We ran BLYP on a neutral P-on-Ga antisite in GaAlB2P4 in Cm (32-atom cell, from the pure elements) (remark: doubtful: it includes the strain energy of another functional's geometry) and found that its E_f is 2.04 eV.
We ran GAM on S_{Cl} in As2Ba4ClI in P2/m, monoclinic (1 in 4) (remark: doubtful: it includes the strain energy of another functional's geometry) and found that its substitutional energy is 1.42 eV.
We ran HSE06 on Al2GaTi2Zn in P2/m, monoclinic and found that its cell volume per atom is 15.5 A^3/atom.
When the (100) facet of CuFrO in Cmcm, orthorhombic (6.1 Å film) is calculated with r2SCAN+D4, the surface formation energy is 0.25 J/m².
When V_{Sb}^{0} (site 1 of 3) in Al2In2PSb3 in Pm, monoclinic (32-atom cell) is calculated with r2SCAN, the calculated energy of the lowest unoccupied state relative to the highest occupied state is 0.000 eV and the calculated max. energy gap near EF is 0.224 eV.
When Fe4Ni in R-3m is calculated with PBEsol (remark: doubtful), the polycrystalline shear wave velocity is 3.975 km/s and the elastic Debye temperature θD is 604.1 K.
We ran WC on the (100) facet of Ga2In2Mg7 in C2/m, monoclinic (6.8 Å film) and found that its density of states N(E) averaged over approximately EF ± 0.2 eV is 0.455 states/eV per atom.
When the (110) facet of CoFe5Ni4 in P4/mmm, tetragonal (7.0 Å film) is calculated with PBEsol, the surface formation energy is 2.81 J/m².